Calculated properties

AlIn₂Sb₂As (P3m1), (112̄0) slab, d_slab = 8.9 Å / PBEsol / surface formation energy: 0.49 J/m²
ZnCdSSe (P3m1), (112̄0) slab, d_slab = 4.1 Å / LDA (remark: doubtful: it includes the strain energy of another functional's geometry) / surface formation energy: 0.32 J/m²
ordered PbS₀.₅Se₀.₅ (Pmn2₁), (100) slab, d_slab = 4.3 Å / PBEsol / surface formation energy: 0.25 J/m²
Ni-Au-In compound Ni₃AuIn₂ (I4mm), (100) slab, d_slab = 5.8 Å / r²SCAN (remark: doubtful: it includes the strain energy of another functional's geometry) / surface formation energy: 1.22 J/m²
perovskite CrYO₃, (100) slab, d_slab = 11.2 Å / PBE (remark: not the ground state) / surface formation energy: 1.38 J/m²
mercury zinc telluride (Hg₂ZnTe₃) (Imm2), (010) slab, d_slab = 13.7 Å / Stillinger-Weber (force field) / surface formation energy: 0.44 J/m²
L12-ordered CuAu₃, (111) slab, d_slab = 11.5 Å / PET-OMat-S (machine-learned potential) / surface formation energy: 0.79 J/m²
NaHg2 (P6/mmm), (11-20) surface, 10.3 Å film / r²SCAN+D4+SOC (remark: doubtful: it includes the strain energy of another functional's geometry) / surface formation energy: 0.57 J/m²
Mo-Pt-Pd compound Mo₂Pt₃Pd (Pmm2), (110) slab, d_slab = 9.0 Å / PET-OMat-S (machine-learned potential) / surface formation energy: 1.82 J/m²
HgAg₂SiTe₄ (I4̄2m), (100) slab, d_slab = 15.5 Å / MACE-MPA-0 (machine-learned potential) / surface formation energy: 0.33 J/m²
Ni-Mn compound NiMn (R3̄m), (101̄0) slab, d_slab = 7.7 Å / PBEsol (remark: doubtful) / surface formation energy: 3.18 J/m²
MgZnO2 (Cm), (010) surface, 4.9 Å film / PET-OMat-S+D3(BJ) (machine-learned potential) / surface formation energy: 1.47 J/m²
corundum-type In₂O₃ (R3̄c), (0001) slab, d_slab = 9.7 Å / PBE+D3 / surface formation energy: 1.33 J/m²
La₂ZnP₂Te (P6̄m2), (112̄0) slab, d_slab = 9.2 Å / RPBE (remark: doubtful: it includes the strain energy of another functional's geometry) / surface formation energy: 0.54 J/m²
ordered Si₁.₅Ge₀.₅C (I4̄m2), (100) slab, d_slab = 8.1 Å / PBE (remark: doubtful: it includes the strain energy of another functional's geometry) / surface formation energy: 1.15 J/m²
CsAsF₆ (R3̄), (112̄0) slab, d_slab = 7.4 Å / PBE (remark: doubtful: it includes the strain energy of another functional's geometry) / surface formation energy: 0.05 J/m²
β-Ga2O3 (C2/m), (100) surface, 12.1 Å film / PW91 (remark: doubtful: it includes the strain energy of another functional's geometry) / surface formation energy: 0.48 J/m²
Cs2LiVS4 (Fddd), (100) surface, 7.3 Å film / revPBE (remark: doubtful: it includes the strain energy of another functional's geometry) / surface formation energy: 0.69 J/m²
AlIn₂P₂As (Imm2), (100) slab, d_slab = 6.2 Å / PBE / surface formation energy: 0.66 J/m²
ordered Sn₀.₅Ge₀.₅O₂ (P4̄2₁m), (100) slab, d_slab = 4.7 Å / PBE+D3(BJ) (remark: doubtful: it includes the strain energy of another functional's geometry) / surface formation energy: 1.06 J/m²
TiGe (P63/mmc), (0001) surface, 7.6 Å film / PET-OMat-S (machine-learned potential) / surface formation energy: 1.14 J/m²
cubic BN, (110) slab, d_slab = 11.5 Å / LDA / surface formation energy: 3.48 J/m²
monoclinic CoGe, (100) slab, d_slab = 16.9 Å / PBEsol (remark: doubtful: it includes the strain energy of another functional's geometry) / surface formation energy: 2.00 J/m²
Ba-Sn compound Ba₂Sn (Pnma), (010) slab, d_slab = 5.7 Å / MACE-MPA-0 (machine-learned potential) / surface formation energy: 0.33 J/m²
Mg2Hg (Pnma), (100) surface, 9.2 Å film / MACE-MPA-0 (machine-learned potential) / surface formation energy: 0.60 J/m²
D023 Al₃Zr, (100) slab, d_slab = 4.0 Å / r²SCAN (remark: doubtful: it includes the strain energy of another functional's geometry) / surface formation energy: 1.81 J/m²
Sn₂CGe (P3m1), (112̄0) slab, d_slab = 5.9 Å / PBE / surface formation energy: 0.31 J/m²
Mn3Sn (P63/mmc), (0001) surface, 8.5 Å film / PBEsol / surface formation energy: 1.88 J/m²
Al2PAs (P3m1), (11-20) surface, 9.8 Å film / LDA / surface formation energy: 0.89 J/m²
RhPt (R-3m), (10-10) surface, 5.5 Å film / r²SCAN / surface formation energy: 2.19 J/m²
TaWN2 (P3m1), (11-20) surface, 7.6 Å film / PET-OMAD-S (machine-learned potential) / surface formation energy: 1.49 J/m²
Zr₂CN (P4/mmm), (110) slab, d_slab = 4.7 Å / PBE / surface formation energy: 1.57 J/m²